First-principles data

formula, space group, system, theory, remark, result
second transition state in the aqueous cleavage of the In-O bond of In(OH)2(H2O)-OSi(OH)3 (a cluster model of a silicate of In) by F⁻, -, "3 further explicit waters, etchant at 1 mol/L, a path on which the metal first binds the new group; at this point: 2 H transfers", ωB97M-V/SMD//B3LYP-D4, -, WBI(In–O_leaving) 0.25
shorted capacitor of polar (Pca21) ZrO2 (001) on Ti-ended TiN(111) and under Mo(110), -, "8 cation planes thick, rock-salt TiN and bcc Mo strained to fit the film, abrupt single-domain model, polarization counted from cubic fluorite, at the bottom electrode", PBEsol on r2SCAN+rVV10 geometries, "the same calculation in r2SCAN+rVV10 missed its lab check; a band edge is near the Fermi level in r2SCAN+rVV10, so carriers may spill into the film; electrons in the film probably pin an interface's barrier; includes any change in the interface's bonding", change in electron barrier height on polarisation reversal (pointing away from the electrode minus towards it) 0.52 eV
perovskite polymorph of LaLuO3, -, "biaxially strained (110) film, ε = 0%, space group P-1, pseudo-cubic frame with a ≤ b", DFT-PBEsol, the same calculation in r2SCAN+rVV10 missed its lab check; r2SCAN+rVV10 missed a lab check of how strain shifts anatase's soft mode, polar soft-mode frequency ωSM along a 125 cm⁻¹; soft-mode frequency ωs in the b direction 83 cm⁻¹; soft-mode frequency along the c axis 125 cm⁻¹; ratio of the soft-mode dielectric strength to the ionic permittivity along a 0.21; proportion of the ionic dielectric response along b arising from the soft phonon 0.48; soft-mode dielectric strength normalised to the sum over all polar phonons (E ∥ c) 0.20
the gas-phase protolysis Pt(CH3O)F5 + CH3OH → Pt(CH3O)2F4 + HF, -, -, ωB97M-V//ωB97X-D3(BJ), "this method missed its lab check on activation energies; a species has a lower, rearranged form; one step's saddle wasn't found in DFT; strong spin-orbit coupling is left out", enthalpy of the transition state at 298 K relative to the separated reactants for step 2 of 2 on the triplet pathway -14.3 kJ/mol
adsorbed IrF6 on Ir(100), -, -, detailed balance with unit sticking on optB88-vdW//rev-vdW-DF2, the same calculation in rev-vdW-DF2 missed its lab check on binding energies, base-10 logarithm of the desorption rate constant in s⁻¹ at 200 °C -10.7; base-10 logarithm of the desorption rate constant in s⁻¹ at 300 °C -6.1; base-10 logarithm of the desorption rate constant in s⁻¹ at 400 °C -2.8
(110)-oriented germanium in which every top surface atom carries one H atom, -, "etch step (*Ge)(*GeH)2GeH + CF2(g) → (*Ge)(*GeH)GeH-CF2-*GeH (CF2 inserting into the Ge-Ge chain bond), cell area 1.36 nm²", transition-state theory on HSE06-D3(BJ)//r2SCAN+rVV10, r2SCAN+rVV10 missed its lab check on barriers; a barrierless path may exist, log10 of the forward rate per vacant site (s⁻¹) from the gas at a reactant partial pressure of 1 Torr and 25 °C -11.6; log10 of the forward rate per vacant site (s⁻¹) from the gas at a reactant partial pressure of 1 Torr and 250 °C -6.0; log10 of the forward rate per vacant site (s⁻¹) from the gas at a reactant partial pressure of 1 Torr and 600 °C -2.9; log base 10 of the per-second reaction rate constant of the adsorbed species at 25 °C -3.4
amorphous ternary oxide containing indium and gallium in a mole ratio of 2 to 1, -, "In atom (with a share of the trapped electrons; neighbours O at 2.20, 2.22, 2.27, 2.30 and 2.44 Å; nearest metal Ga at 2.93 Å; 2.07 Å from the defect) at an O vacancy (charge 0; the missing O was bonded to 1 In and 2 Ga; nearest metals Ga at 1.5 Å, In at 2.1 Å, Ga at 2.1 Å, In at 3.0 Å and In at 3.5 Å)", LAK on r2SCAN geometries, "such values missed their lab check, which had only other elements; a learned potential made the glass", C_Q (e²qQ/h) of ¹¹⁵In 161 MHz; electric-field-gradient (EFG) asymmetry η 0.61
fragmentation of surface-bound SiH3CH3 into surface-bound CH3 and SiH3 on the silicon-terminated (10-11) face of MoSi2 in its hexagonal form, -, -, optB88-vdW//rev-vdW-DF2, not checked against measurements, reaction energy for separately adsorbed reactants and products -0.57 eV
an intermediate of the gas-phase protolysis RuCp2 + PH3 → Ru(PH2)Cp + CpH, -, "singlet, whose only reacting bonds are the old Ru-C and the new Ru-P, off the path", ωB97X-D3(BJ), -, entropy relative to the separated reactants at 298 K and 1 bar -129.2 J/(mol K); ruthenium–hydrogen interatomic distance for the additional bond joining the reactants 1.56 Å; bond order (Mayer) of the additional Ru···H bonding interaction between the reactants 0.81; sum of Hirshfeld atomic charges Σq over the fragment from reactant 1 0.25 e
pre-reaction complex of the gas-phase ligand exchange RuOF4 + SiH2Cl2 → RuOClF3 + SiH2ClF, -, S = 0, PBE0-D3(BJ)//ωB97X-D3(BJ), not checked against measurements, ΔH(298 K) relative to separated reactants -10.9 kJ/mol
ferroelectric orthorhombic HfO2, -, "Ta(Hf)–H(i) complex, charge -3, spin 1/2, about C1 symmetry, nucleus: Ta with 1 H at 1.79 Å and 6 O at 2.11 to 2.35 Å, part of the defect and with the most spin", DD-PBE0 on HSE06 geometries, "transition-metal guests' couplings missed their lab check; the electron may be partly the host's own; the orbital term is left out, and may be large; the isotropic part lacks core polarization", dipolar hyperfine coupling constant of ¹⁸¹Ta (T in A∥ = a_iso + 2T) 49.7 MHz
monoclinic ZrO2, "P2_1/c, No. 14", "Cl(O)–N(O) complex, charge -1, spin 1/2, on the O site with 4 Zr at a mean 2.21 Å and the O site with 3 Zr at a mean 2.09 Å, about C1 symmetry, nucleus: O with 4 Zr at 2.15 to 2.28 Å, 3.75 Å from the atom with the most spin", PBEsol on HSE06 geometries, "the sign means little, as η is near 1", e²qQ/h for ¹⁷O -0.40 MHz
AlN(0001) with a 3:4 ratio of adsorbed F to top-layer Al, -, "surface Al atom (bonded to 3 N and F; 1.8 Å below the adsorbate-free surface's top heavy atom; one of 2 alike) beside intact adsorbed H2S, adsorption density 1.00 nm⁻²", PBEsol ΔSCF on r2SCAN+rVV10 geometries, "its lab check passed, but had no case like this; the slab has an unscreened polarization field; the slab's own field lowers the top's lines by roughly 0.55 eV against the substrate's; its calibration, in a metal, may not carry over; a bond of the surface opens", "Al 2p3/2 BE (vs. E_vac of the adsorbate-free surface, one-point calibration to experiment) 80.73 eV"
diamond cubic Si, Fd-3m, "Au on Si's site next to S on Si's site, charge 0, spin 1/2, about Cs symmetry", r2SCAN on HSE06 geometries, -, total gold spin population 0.19 electrons; total sulfur spin population 0.01 electrons; total silicon spin population 0.79 electrons
β-Ga2O3, -, "Pd(Ga), Ga site in a shell of 6 O, mean radius 2.00 Å, charge states +1 and 0 with net moments of 0 μB and 1 μB respectively", r2SCAN + one-dimensional multiphonon theory with HSE06 coupling, "the host also self-traps holes; such values missed their lab check badly, and real capture can be far faster", "direct multiphonon hole capture cross-section at room temperature, charge state 0 6.5e-17 cm²"
Cl–H bond cleavage in HCl* on Si-terminated Mo3Si(110) precovered to 8.9 C per nm², -, supercell area of 1.35 nm², r2SCAN+rVV10//rev-vdW-DF2, the same calculation in rev-vdW-DF2 missed its lab check on clean surfaces' barriers; the surface itself rearranges; may include a further rebuilding of the surface; the clean surface's value is doubtful, "TS energy shift, covered minus clean surface, gas-referenced 0.15 eV"